Formula	Case	Method	Remark	Bond dissociation energy at 0 K [eV]
gas-phase dissociation B(OEt)3 → B(OEt)2 + OEt	-	PBE0-D3(BJ)//ωB97X-D3(BJ)	not checked against measurements; a structure keeps a stray imaginary mode	5.49
gas-phase dissociation SiMe2(OSiMe3)2 → (CH3)2SiOSi(CH3)2OSi(CH3)3 + CH3	parent molecule: octamethyltrisiloxane	ωB97M-V//ωB97X-D3(BJ)	not checked against measurements	4.10
gas-phase dissociation 4-FC6H4NH2 → C6H4F (SMILES Fc1cc[c]cc1) + NH2	parent molecule: 4-fluoroaniline	PBE0-D3(BJ)//ωB97X-D3(BJ)	not checked against measurements	4.39
gas-phase dissociation AlPhCl → AlPh + Cl	-	CCSD(T)//ωB97X-D3(BJ)	not checked against measurements	3.56
gas-phase dissociation RuCp(allyl)(CO) → Ru(allyl)(CO) + Cp	-	r2SCAN-D4//ωB97X-D3(BJ)	not checked against measurements	4.16
the gas-phase dissociation BFI2 → BI2 + F	-	r2SCAN-D4//ωB97X-D3(BJ)	not checked against measurements	6.73
gas-phase dissociation PGMEA → CH3CHOC(O)CH3 + CH2OMe	parent molecule: 1-methoxy-2-propyl acetate	ωB97M-V//ωB97X-D3(BJ)	not checked against measurements	3.57
removal of one bromine atom from an isolated RhBr2 molecule to leave RhBr	-	ωB97M-V//ωB97X-D3(BJ)	not checked against measurements	2.38
gas-phase dissociation MeCH=NH → CH2CHNH + H	parent molecule: ethanimine	r2SCAN-D4//ωB97X-D3(BJ)	not checked against measurements	3.64
the gas-phase dissociation SiHClBr → SiClBr + H	-	B2GP-PLYP-D3(BJ)//ωB97X-D3(BJ)	not checked against measurements	2.00
gas-phase dissociation Ir(hfac)(C2H4)2 → Ir(hfac)(C2H4) + C2H4	hfac: hexafluoroacetylacetonato	PBE0-D3(BJ)//ωB97X-D3(BJ)	not checked against measurements	2.44
the gas-phase dissociation SnH2(thf) → SnH2 + THF	thf: tetrahydrofuran	r2SCAN-D4//ωB97X-D3(BJ)	not checked against measurements	0.76
gas-phase dissociation Si(vinyl)Cl3 → SiCl3 + C2H3	-	r2SCAN-D4//ωB97X-D3(BJ)	not checked against measurements	3.94
removal of one fluorine atom from an isolated GaF(OH) molecule to leave Ga(OH)	-	r2SCAN-D4//ωB97X-D3(BJ)	not checked against measurements	3.40
removal of one chlorine atom from an isolated TiHCl3 molecule to leave TiHCl2	-	CCSD(T)//ωB97X-D3(BJ)	not checked against measurements; some of this molecule's thresholds have a large triples correction	4.31
the gas-phase dissociation VO2Cl → VO2 + Cl	-	B2GP-PLYP-D3(BJ)//ωB97X-D3(BJ)	not checked against measurements	4.82
gas-phase dissociation SnCl4(thf) → SnCl4 + THF	thf: tetrahydrofuran	B2GP-PLYP-D3(BJ)//ωB97X-D3(BJ)	not checked against measurements	0.61
gas-phase dissociation B(allyl)Me2 → B(allyl)Me + CH3	-	PBE0-D3(BJ)//ωB97X-D3(BJ)	not checked against measurements	3.41
gas-phase dissociation SiEtCl → SiCl + C2H5	-	ωB97M-V//ωB97X-D3(BJ)	not checked against measurements	3.01
the gas-phase dissociation MoOCl(NEtMe) → MoOCl + NEtMe	-	ωB97M-V//ωB97X-D3(BJ)	not checked against measurements; a ground state's spin is unsure	3.33
gas-phase dissociation Al(allyl)2 → Al(allyl) + allyl	-	B2GP-PLYP-D3(BJ)//ωB97X-D3(BJ)	not checked against measurements	1.17
removal of one fluorine atom from an isolated SiF3(OAc) molecule to leave SiF2(OAc)	-	r2SCAN-D4//ωB97X-D3(BJ)	not checked against measurements	6.82
the gas-phase dissociation WBr5 → WBr4 + Br	-	PBE0-D3(BJ)//ωB97X-D3(BJ)	not checked against measurements	2.09
gas-phase dissociation Ir(C5Me5)(C2H4)2 → Ir(C5Me5)(C2H4) + C2H4	-	PBE0-D3(BJ)//ωB97X-D3(BJ)	not checked against measurements	2.15
the gas-phase dissociation PHCl → PH + Cl	-	r2SCAN-D4//ωB97X-D3(BJ)	not checked against measurements	3.38
gas-phase dissociation Sn(nBu)Cl2 → SnCl2 + nBu	-	PBE0-D3(BJ)//ωB97X-D3(BJ)	not checked against measurements	0.92
loss of OH from WF3(OH) to give WF3 in the gas phase	-	r2SCAN-D4//ωB97X-D3(BJ)	not checked against measurements; a ground state's spin is unsure	4.60
removal of one iodine atom from an isolated AsOI2 molecule to leave AsOI	-	ωB97M-V//ωB97X-D3(BJ)	not checked against measurements	0.32
the gas-phase dissociation LiI → Li + I	-	ωB97M-V//ωB97X-D3(BJ)	not checked against measurements	3.49
the gas-phase dissociation Ta(NtBu)(NEtMe)2 → Ta(NtBu)(NEtMe) + NEtMe	-	r2SCAN-D4//ωB97X-D3(BJ)	not checked against measurements	3.91
removal of one chlorine atom from an isolated SiClBrI2 molecule to leave SiBrI2	-	r2SCAN-D4//ωB97X-D3(BJ)	not checked against measurements	4.21
removal of one hydrogen atom from an isolated PH3 molecule to leave PH2	-	CCSD(T)//ωB97X-D3(BJ)	not checked against measurements	3.47